{"compound": "triclinic Fe2Bi5O12", "space_group": "P-1", "system": "point defect S_O (site 3 of 4), on 1 of 24 sublattice sites", "method": "r2SCAN meta-GGA", "remark": "not the ground state", "substitution energy [eV]": 2.28}
{"compound": "ZrSe2", "space_group": "Pca21", "system": "S substituting for Se (4-fold site), 1 in 16", "method": "SevenNet-0 (machine-learned potential)", "substitution energy [eV]": -0.24}
{"compound": "tetragonal Zr2TiNbN4", "space_group": "P4mm", "system": "point defect O_N (next to 4 Nb, 1 Ti and 1 Zr), on 1 of 16 sublattice sites", "method": "SevenNet-l3i5 (machine-learned potential)", "substitution energy [eV]": -1.17}
{"compound": "cubic Y3Ni6Al2", "space_group": "Im-3m", "system": "point defect Zn_Al, on 1 of 8 sublattice sites", "method": "DFT (PBEsol)", "substitution energy [eV]": 0.52}
{"compound": "trigonal NbGaF6", "space_group": "P312", "system": "point defect W_Nb, on 1 of 6 sublattice sites", "method": "optB88-vdW", "remark": "doubtful: it includes the strain energy of another functional's geometry", "substitution energy [eV]": 3.56}
{"compound": "monoclinic CaAl2O4", "space_group": "P2_1/m", "system": "point defect Pb_Al (site 1 of 2), on 1 of 8 sublattice sites", "method": "PET-OMat-S+D3(BJ) (machine-learned potential)", "substitution energy [eV]": 7.82}
{"compound": "hexagonal Sc2AlN", "space_group": "P6_3/mmc", "system": "point defect Zn_Al, on 1 of 8 sublattice sites", "method": "DFT (PBEsol)", "substitution energy [eV]": 0.56}
{"compound": "monoclinic Sn3O4", "space_group": "P2_1/c", "system": "point defect Ta_Sn (3-fold site), on 1 of 12 sublattice sites", "method": "HSE06 hybrid DFT", "remark": "doubtful: it includes the strain energy of another functional's geometry", "substitution energy [eV]": 0.54}
{"compound": "HfNbN2", "space_group": "P-6m2", "system": "C substituting for N (next to 3 Hf and 3 Nb), 1 in 24", "method": "HSE06 hybrid DFT", "substitution energy [eV]": 1.21}
{"compound": "rhombohedral Y7RuI12", "space_group": "R-3", "system": "point defect Lu_Y (6-fold site), on 1 of 14 sublattice sites", "method": "rMS-RPBEl", "remark": "doubtful: it includes the strain energy of another functional's geometry", "substitution energy [eV]": 0.47}
{"compound": "hexagonal Mg3RhPd2Ga3", "space_group": "P-62m", "system": "point defect Cd_Mg, on 1 of 9 sublattice sites", "method": "DFT-LDA", "remark": "doubtful: it includes the strain energy of another functional's geometry", "substitution energy [eV]": 0.70}
{"compound": "BaSr2AlO4F", "space_group": "I4/mcm", "system": "Cd substituting for Sr, 1 in 8", "method": "SCAN+rVV10", "remark": "doubtful: it includes the strain energy of another functional's geometry", "substitution energy [eV]": 4.58}